DFT results

crystal  symmetry  method  remark  ΔH_mix relative to Ga4TeSe2S (Pm) and Al4TeSe2S (Pm) [meV/atom]
Ga3AlTeSe2S  Pm  rev-vdW-DF2  doubtful: it includes the strain energy of another functional's geometry  2.863